Computed values

ordered Ba$_{0.5}$Sr$_{0.5}$TiO$_{3}$ (space group Amm2) was studied in DFT (PBEsol), where its distance from strontium to the furthest atom in its first coordination sphere equals 2.910 angstrom.
Within DFT (PBEsol), ordered SrZr$_{0.5}$Ti$_{0.5}$O$_{3}$ (space group Amm2) is found to have a distance from strontium to the furthest atom in its first coordination sphere of 3.182 angstrom.
Within DFT (r2SCAN), SrCu$_{2}$O$_{3}$ (space group Cmmm) is found to have a distance from strontium to the furthest atom in its first coordination sphere of 2.637 angstrom.
Within DFT (PBEsol), Sr$_{3}$Zr$_{3}$Co$_{2}$Ni$_{2}$ (space group Cm) (-0.5% isotropic strain within the (100) plane) is found to have a distance from strontium to the furthest atom in its first coordination sphere of 3.250 angstrom and an out-of-plane strain normal to (100) of 0.290 %.